Computed values

We ran r2SCAN+rVV10 on Mg2NiCu in #123 and found that its electronic density of states near the Fermi level (within about 0.2 eV) is 0.440 states/eV per atom and its mean Fermi velocity ⟨v_F⟩ is 6.409 10⁵ m/s.
We ran PBEsol on ZrV2NbN4 in #123 (remark: not the ground state) and found that its calculated band gap E_g is 0.00 eV.
We ran r²SCAN on L12 TiPt3 in Pm-3m (at 8 GPa) (remark: without LO-TO splitting) and found that its highest phonon wavenumber at q = 0 (without LO–TO splitting) is 188 cm⁻¹.
We ran r²SCAN on ZnCd2Al2Se6 in #1 and found that its lowest zone-centre optic mode frequency (negative when imaginary) is 44.50 cm⁻¹, its relative permittivity ε_r (electronic contribution, averaged over directions) is 5.679 and its zero-frequency electronic refractive index (directional average) is 2.383.
We ran r²SCAN on VTa3 in #123 (in the unit cell of VW3) and found that its intrinsic resistivity at 300 K is 13.8 micro-ohm cm.
We ran PBEsol on Pd2Si3 in #194 (+2.4% strain along the [0001] axis, no transverse cell relaxation) and found that its electronic density of states near the Fermi level (within about 0.2 eV) is 0.297 states/eV per atom, its strain energy per atom is 7.345 meV/atom and its uniaxial stress (tension positive) is 6.011 GPa.
We ran PBEsol on CdSnAsSb in #160 (+4.5% strain along the [0001] axis, no transverse cell relaxation) and found that its lowest zone-centre optic mode frequency (negative when imaginary) is 39.18 cm⁻¹.
When HfS in #109 (biaxial ε_∥ = -1%, (001) plane) is calculated with HSE06, the average volume per atom is 16.8 Å^3/atom.
We ran HSE06 on NbVPt2 in #123 and found that its incompressibility is 264 GPa.
We ran r²SCAN on BaNi3Zn2 in #191 and found that its cell parameter a is 5.405 Å, its c lattice constant is 3.832 Å, its ρ_calc is 7.607 g cm⁻³ and its mean distance to the closest neighbouring atom is 2.579 Å.
When In3GaP2Sb2 in #25 is calculated with PET-MAD-S 1.6 (machine-learned potential), the formation enthalpy is -0.26 eV per atom.
When Rb2SeI4 in #139 is calculated with HSE06, the lowest zone-centre optic mode frequency (negative when imaginary) is 23.75 cm⁻¹.
We ran PET-OMAD-S (machine-learned potential) on Ga6AlP3Sb4 in #160 and found that its incompressibility is 59 GPa.
When NbNiSn in #194 is calculated with r2SCAN-L (remark: doubtful: it includes the strain energy of another functional's geometry), the formation enthalpy is -0.15 eV per atom.
When Ca2SF2 in #164 (shear strain of +1.5% between the [0001] and [1-100] directions) is calculated with PET-OMat-S (machine-learned potential), the lowest zone-centre optic mode frequency (negative when imaginary) is 144.7 cm⁻¹.
When Ba4Si3GeO12 in #1 is calculated with r²SCAN, the longitudinal sound velocity v_l (polycrystalline) is 4.666 km/s, the S-wave velocity of the polycrystalline material is 2.552 km/s and the Θ_D (elastic) is 333.9 K.
We ran r2SCAN+D3(BJ)-ATM on CsRb5C2O6F2 in #6 and found that its relative permittivity ε_r (electronic contribution, averaged over directions) is 2.347 and its zero-frequency electronic refractive index (directional average) is 1.532.
We ran HSE06 on Cu2ZnSiS4 in #31 and found that its calculated band gap E_g is 2.65 eV. In the lab, it shows a band gap of 2.94 eV (orthorhombic, wurtzite-derived).
We ran PBEsol on MgBeSi2P4 in #82 (remark: doubtful) and found that its static ε_r is 11.4.
We ran PBEsol on RhPt2Al4 in #166 and found that its electronic density of states near the Fermi level (within about 0.2 eV) is 0.152 states/eV per atom, its arithmetic mean of the Voigt and Reuss shear moduli is 90.86 GPa, its isotropic Young's modulus in the Voigt–Reuss–Hill (VRH) scheme is 232.4 GPa, its elastic stiffness constant C11 is 301.2 GPa, its elastic stiffness constant C12 is 118.1 GPa and its elastic stiffness constant C13 is 111.2 GPa.
We ran r²SCAN on CsRbSnBrCl3I2 in #5 (remark: doubtful: the cell and its end members may not have kept one structure) and found that its energy relative to the composition-weighted average of Cs2SnBrCl3I2 and Rb2SnBrCl3I2 in their Fmm2 forms is -0.893 meV/atom.
We ran BEEF-vdW on AgHg2InS4 in #121 and found that its average volume per atom is 26.9 Å^3/atom.
We ran PET-MAD-S 1.6 (machine-learned potential) on chalcopyrite CuInS2 in I-42d (-3% biaxial strain in the (100) plane, other dimensions held) and found that its lowest zone-centre optic mode frequency (negative when imaginary) is 52.51 cm⁻¹.
When Pd5Sn7 in I4mm is calculated with SG4, the average volume per atom is 20.5 Å^3/atom.
When Ca2BiSbO6 in #146 is calculated with r2SCAN+D4, the CBM effective mass is 0.68 mₑ.
When Sn2PbGeSe2Te2 in #6 is calculated with rVV10, the calculated direct gap E_g,dir is 0.415 eV.
When Y2S in #129 (in the unit cell of Sc2S) is calculated with LDA (VWN), the calculated band gap E_g is 0.00 eV.
We ran PBEsol on In5GaAsPSb4 in Cm (+0.5% uniaxial strain along [100]) and found that its lowest zone-centre optic mode frequency (negative when imaginary) is 30.55 cm⁻¹.
When TaZrC in #156 is calculated with PET-OMAD-S (machine-learned potential) (remark: doubtful: the cell is unstable against strain in DFT), the elastic stiffness constant C44 is 48.65 GPa, the Poisson's ratio (Hill) is 0.306, the longitudinal sound velocity v_l (polycrystalline) is 4.969 km/s, the S-wave velocity of the polycrystalline material is 2.629 km/s and the Θ_D (elastic) is 354.7 K.
We ran HSE12+SOC on LuMo5 in P4/mmm (+0.5% uniaxial strain along [100]) and found that its calculated band gap E_g is 0.00 eV.
We ran HSE06 on Cd5Hg2S6Se in Imm2 and found that its lowest zone-centre optic mode frequency (negative when imaginary) is 23.93 cm⁻¹.
When LiThNS in #166 is calculated with PBEsol, the static ε_r is 16.4.